{"formula": "amorphous InGaZnO4 of low density (4.75 g/cm³)", "case": "In atom (with a share of the trapped electrons; neighbours O at 2.10, 2.16, 2.18, 2.20 and 2.57 Å; nearest metal In at 3.04 Å; 1.93 Å from the defect) at an O vacancy (charge 0; the missing O was bonded to 3 In; nearest metals In at 1.8 Å, In at 1.9 Å, In at 2.3 Å, Ga at 3.2 Å and Zn at 3.6 Å)", "xc": "HSE06 ΔSCF on r2SCAN geometries", "remark": "not checked against measurements; a learned potential made the glass", "In 3d BE shift vs. mean In BE of the defect-free film [eV]": -0.68}